DFT results

Task: estimate the DFT-PBE result for the Zr<sub>Ti</sub> defect in TiHfC<sub>2</sub> in R-3m (site fraction 1/7).
Answer: cell length a 3.206 angstrom, cell length c 15.65 angstrom, doped-site bond distance d<sub>avg</sub>, averaged over the 6 nearest neighbours 2.283 angstrom and volume change per atom 1.906 %